With r2SCAN, we obtain for scheelite-type hafnium silicate (space group I41/a, no. 88) a lattice vibrational free energy at 50 K of 89 meV per atom, a lattice vibrational free energy at 100 K of 88 meV per atom, a lattice vibrational free energy at 200 K of 82 meV per atom, a lattice vibrational free energy at 298 K of 71 meV per atom, a lattice vibrational free energy at 600 K of 4 meV per atom and a lattice vibrational free energy at 1000 K of -136 meV per atom. Calculations on As2PRbZn4 (space group P4/mmm, no. 123) with r2SCAN yield a lattice vibrational free energy at 50 K of 24 meV per atom, a lattice vibrational free energy at 100 K of 18 meV per atom, a lattice vibrational free energy at 200 K of -8 meV per atom, a lattice vibrational free energy at 298 K of -44 meV per atom, a lattice vibrational free energy at 600 K of -200 meV per atom and a lattice vibrational free energy at 1000 K of -466 meV per atom. With r²SCAN+rVV10, we obtain for BaCa2OSb2Sr (space group I4mm, no. 107) a lattice vibrational free energy at 50 K of 27 meV per atom, a lattice vibrational free energy at 100 K of 22 meV per atom, a lattice vibrational free energy at 200 K of 0.0 meV per atom, a lattice vibrational free energy at 298 K of -33 meV per atom, a lattice vibrational free energy at 600 K of -178 meV per atom and a lattice vibrational free energy at 1000 K of -430 meV per atom. With r²SCAN+U, we obtain for Ag2CuMnO4 (space group P2/m, no. 10) a lattice vibrational free energy at 50 K of 60 meV per atom, a lattice vibrational free energy at 100 K of 57 meV per atom, a lattice vibrational free energy at 200 K of 46 meV per atom, a lattice vibrational free energy at 298 K of 26 meV per atom, a lattice vibrational free energy at 600 K of -71 meV per atom and a lattice vibrational free energy at 1000 K of -256 meV per atom. Calculations on beta-indium iodate with r²SCAN+rVV10 yield a lattice vibrational free energy at 50 K of 64 meV per atom, a lattice vibrational free energy at 100 K of 62 meV per atom, a lattice vibrational free energy at 200 K of 49 meV per atom, a lattice vibrational free energy at 298 K of 29 meV per atom, a lattice vibrational free energy at 600 K of -69 meV per atom and a lattice vibrational free energy at 1000 K of -255 meV per atom. Calculations on Ni2PtSi4 (space group R-3m, no. 166) with r2SCAN yield a lattice vibrational free energy at 50 K of 46 meV per atom, a lattice vibrational free energy at 100 K of 44 meV per atom, a lattice vibrational free energy at 200 K of 31 meV per atom, a lattice vibrational free energy at 298 K of 9 meV per atom, a lattice vibrational free energy at 600 K of -98 meV per atom and a lattice vibrational free energy at 1000 K of -298 meV per atom. Calculations on CdCl12Cs4Sb2 (space group R-3m, no. 166) with r²SCAN+rVV10 yield a lattice vibrational free energy at 50 K of 19 meV per atom, a lattice vibrational free energy at 100 K of 10 meV per atom, a lattice vibrational free energy at 200 K of -21 meV per atom, a lattice vibrational free energy at 298 K of -64 meV per atom, a lattice vibrational free energy at 600 K of -239 meV per atom and a lattice vibrational free energy at 1000 K of -531 meV per atom. Calculations on B3Ba5CNO9 (space group C2221, no. 20) with r2SCAN yield a lattice vibrational free energy at 50 K of 77 meV per atom, a lattice vibrational free energy at 100 K of 74 meV per atom, a lattice vibrational free energy at 200 K of 60 meV per atom, a lattice vibrational free energy at 298 K of 38 meV per atom, a lattice vibrational free energy at 600 K of -64 meV per atom and a lattice vibrational free energy at 1000 K of -251 meV per atom. With r²SCAN+rVV10, we obtain for Cd2Se3TeZn2 (space group C2, no. 5) a lattice vibrational free energy at 50 K of 23 meV per atom, a lattice vibrational free energy at 100 K of 17 meV per atom, a lattice vibrational free energy at 200 K of -9 meV per atom, a lattice vibrational free energy at 298 K of -45 meV per atom, a lattice vibrational free energy at 600 K of -202 meV per atom and a lattice vibrational free energy at 1000 K of -470 meV per atom. Calculations on Ca2MgO6Ru (space group P21/c, no. 14) with r2SCAN yield a lattice vibrational free energy at 50 K of 64 meV per atom, a lattice vibrational free energy at 100 K of 63 meV per atom, a lattice vibrational free energy at 200 K of 55 meV per atom, a lattice vibrational free energy at 298 K of 40 meV per atom, a lattice vibrational free energy at 600 K of -44 meV per atom and a lattice vibrational free energy at 1000 K of -211 meV per atom. With r2SCAN, we obtain for CTAS (space group P321, no. 150) a lattice vibrational free energy at 50 K of 82 meV per atom, a lattice vibrational free energy at 100 K of 81 meV per atom, a lattice vibrational free energy at 200 K of 73 meV per atom, a lattice vibrational free energy at 298 K of 59 meV per atom, a lattice vibrational free energy at 600 K of -17 meV per atom and a lattice vibrational free energy at 1000 K of -170 meV per atom. Calculations on magnesium carbonate (space group P321, no. 150) with r2SCAN yield a lattice vibrational free energy at 50 K of 111 meV per atom, a lattice vibrational free energy at 100 K of 110 meV per atom, a lattice vibrational free energy at 200 K of 105 meV per atom, a lattice vibrational free energy at 298 K of 94 meV per atom, a lattice vibrational free energy at 600 K of 31 meV per atom and a lattice vibrational free energy at 1000 K of -100 meV per atom. With r2SCAN, we obtain for ordered Cd0.5Zn0.5O (space group P3m1, no. 156) a lattice vibrational free energy at 50 K of 52 meV per atom, a lattice vibrational free energy at 100 K of 49 meV per atom, a lattice vibrational free energy at 200 K of 34 meV per atom, a lattice vibrational free energy at 298 K of 12 meV per atom, a lattice vibrational free energy at 600 K of -97 meV per atom and a lattice vibrational free energy at 1000 K of -298 meV per atom. Calculations on AlC2Nb3 (space group P63/mmc, no. 194) with r2SCAN yield a lattice vibrational free energy at 50 K of 65 meV per atom, a lattice vibrational free energy at 100 K of 64 meV per atom, a lattice vibrational free energy at 200 K of 55 meV per atom, a lattice vibrational free energy at 298 K of 39 meV per atom, a lattice vibrational free energy at 600 K of -46 meV per atom and a lattice vibrational free energy at 1000 K of -216 meV per atom. With r2SCAN, we obtain for lanthanum dioxymonocyanamide (space group P-3m1, no. 164) a lattice vibrational free energy at 50 K of 77 meV per atom, a lattice vibrational free energy at 100 K of 75 meV per atom, a lattice vibrational free energy at 200 K of 64 meV per atom, a lattice vibrational free energy at 298 K of 46 meV per atom, a lattice vibrational free energy at 600 K of -47 meV per atom and a lattice vibrational free energy at 1000 K of -224 meV per atom. Calculations on aluminum tantalate (space group Pnc2, no. 30) with r2SCAN yield a lattice vibrational free energy at 50 K of 79 meV per atom, a lattice vibrational free energy at 100 K of 78 meV per atom, a lattice vibrational free energy at 200 K of 72 meV per atom, a lattice vibrational free energy at 298 K of 60 meV per atom, a lattice vibrational free energy at 600 K of -12 meV per atom and a lattice vibrational free energy at 1000 K of -161 meV per atom. Calculations on MgO6PtTe (space group P42nm, no. 102) with r2SCAN yield a lattice vibrational free energy at 50 K of 78 meV per atom, a lattice vibrational free energy at 100 K of 77 meV per atom, a lattice vibrational free energy at 200 K of 70 meV per atom, a lattice vibrational free energy at 298 K of 57 meV per atom, a lattice vibrational free energy at 600 K of -16 meV per atom and a lattice vibrational free energy at 1000 K of -167 meV per atom. With r²SCAN+rVV10, we obtain for palladium diselenide (space group P21/c, no. 14) a lattice vibrational free energy at 50 K of 29 meV per atom, a lattice vibrational free energy at 100 K of 24 meV per atom, a lattice vibrational free energy at 200 K of 3 meV per atom, a lattice vibrational free energy at 298 K of -29 meV per atom, a lattice vibrational free energy at 600 K of -171 meV per atom and a lattice vibrational free energy at 1000 K of -418 meV per atom. With r2SCAN, we obtain for Al9CaNi (space group P63/mmc, no. 194) a lattice vibrational free energy at 50 K of 42 meV per atom, a lattice vibrational free energy at 100 K of 40 meV per atom, a lattice vibrational free energy at 200 K of 27 meV per atom, a lattice vibrational free energy at 298 K of 5 meV per atom, a lattice vibrational free energy at 600 K of -105 meV per atom and a lattice vibrational free energy at 1000 K of -309 meV per atom. With r²SCAN+rVV10, we obtain for ordered Hg0.5Cd0.5S (space group Pna21, no. 33) a lattice vibrational free energy at 50 K of 28 meV per atom, a lattice vibrational free energy at 100 K of 20 meV per atom, a lattice vibrational free energy at 200 K of -6 meV per atom, a lattice vibrational free energy at 298 K of -43 meV per atom, a lattice vibrational free energy at 600 K of -199 meV per atom and a lattice vibrational free energy at 1000 K of -465 meV per atom. Calculations on BaSiO3 (space group P212121) with r2SCAN yield a lattice vibrational free energy at 50 K of 77 meV per atom, a lattice vibrational free energy at 100 K of 74 meV per atom, a lattice vibrational free energy at 200 K of 62 meV per atom, a lattice vibrational free energy at 298 K of 42 meV per atom, a lattice vibrational free energy at 600 K of -50 meV per atom and a lattice vibrational free energy at 1000 K of -227 meV per atom. Calculations on BiCd2O6Sb (space group R3, no. 146) with r2SCAN yield a lattice vibrational free energy at 50 K of 54 meV per atom, a lattice vibrational free energy at 100 K of 51 meV per atom, a lattice vibrational free energy at 200 K of 38 meV per atom, a lattice vibrational free energy at 298 K of 16 meV per atom, a lattice vibrational free energy at 600 K of -89 meV per atom and a lattice vibrational free energy at 1000 K of -285 meV per atom. With r2SCAN, we obtain for Cu4Sc3Si4 (space group Immm, no. 71) a lattice vibrational free energy at 50 K of 42 meV per atom, a lattice vibrational free energy at 100 K of 40 meV per atom, a lattice vibrational free energy at 200 K of 27 meV per atom, a lattice vibrational free energy at 298 K of 5 meV per atom, a lattice vibrational free energy at 600 K of -105 meV per atom and a lattice vibrational free energy at 1000 K of -310 meV per atom. Calculations on AgAuIn2O4 (space group P-6m2, no. 187) with r2SCAN yield a lattice vibrational free energy at 50 K of 53 meV per atom, a lattice vibrational free energy at 100 K of 49 meV per atom, a lattice vibrational free energy at 200 K of 34 meV per atom, a lattice vibrational free energy at 298 K of 11 meV per atom, a lattice vibrational free energy at 600 K of -99 meV per atom and a lattice vibrational free energy at 1000 K of -301 meV per atom. Calculations on FeO4Y (space group I41/amd, no. 141) with r²SCAN+U yield a lattice vibrational free energy at 50 K of 65 meV per atom, a lattice vibrational free energy at 100 K of 64 meV per atom, a lattice vibrational free energy at 200 K of 54 meV per atom, a lattice vibrational free energy at 298 K of 36 meV per atom, a lattice vibrational free energy at 600 K of -54 meV per atom and a lattice vibrational free energy at 1000 K of -229 meV per atom. With r2SCAN, we obtain for AgCuF4 (space group P21/c) a lattice vibrational free energy at 50 K of 44 meV per atom, a lattice vibrational free energy at 100 K of 41 meV per atom, a lattice vibrational free energy at 200 K of 26 meV per atom, a lattice vibrational free energy at 298 K of 1 meV per atom, a lattice vibrational free energy at 600 K of -114 meV per atom and a lattice vibrational free energy at 1000 K of -326 meV per atom. Calculations on BGaO4Sn (space group Pnma, no. 62) with r2SCAN yield a lattice vibrational free energy at 50 K of 87 meV per atom, a lattice vibrational free energy at 100 K of 85 meV per atom, a lattice vibrational free energy at 200 K of 77 meV per atom, a lattice vibrational free energy at 298 K of 62 meV per atom, a lattice vibrational free energy at 600 K of -15 meV per atom and a lattice vibrational free energy at 1000 K of -170 meV per atom. With r2SCAN, we obtain for TlAlF4 (space group C2/c) a lattice vibrational free energy at 50 K of 53 meV per atom, a lattice vibrational free energy at 100 K of 50 meV per atom, a lattice vibrational free energy at 200 K of 34 meV per atom, a lattice vibrational free energy at 298 K of 10 meV per atom, a lattice vibrational free energy at 600 K of -102 meV per atom and a lattice vibrational free energy at 1000 K of -307 meV per atom. Calculations on MgCr2S4 (space group Fd-3m) with r2SCAN yield a lattice vibrational free energy at 50 K of 48 meV per atom, a lattice vibrational free energy at 100 K of 46 meV per atom, a lattice vibrational free energy at 200 K of 36 meV per atom, a lattice vibrational free energy at 298 K of 16 meV per atom, a lattice vibrational free energy at 600 K of -84 meV per atom and a lattice vibrational free energy at 1000 K of -275 meV per atom. With r2SCAN, we obtain for Ge2NiY (space group Cmcm, no. 63) a lattice vibrational free energy at 50 K of 30 meV per atom, a lattice vibrational free energy at 100 K of 27 meV per atom, a lattice vibrational free energy at 200 K of 8 meV per atom, a lattice vibrational free energy at 298 K of -22 meV per atom, a lattice vibrational free energy at 600 K of -157 meV per atom and a lattice vibrational free energy at 1000 K of -394 meV per atom. Calculations on TiSb2 (space group I4/mcm) with r2SCAN yield a lattice vibrational free energy at 50 K of 28 meV per atom, a lattice vibrational free energy at 100 K of 24 meV per atom, a lattice vibrational free energy at 200 K of 3 meV per atom, a lattice vibrational free energy at 298 K of -29 meV per atom, a lattice vibrational free energy at 600 K of -169 meV per atom and a lattice vibrational free energy at 1000 K of -415 meV per atom. With r2SCAN, we obtain for Ca2InO6V (space group P21/c, no. 14) a lattice vibrational free energy at 50 K of 61 meV per atom, a lattice vibrational free energy at 100 K of 60 meV per atom, a lattice vibrational free energy at 200 K of 51 meV per atom, a lattice vibrational free energy at 298 K of 34 meV per atom, a lattice vibrational free energy at 600 K of -55 meV per atom and a lattice vibrational free energy at 1000 K of -229 meV per atom.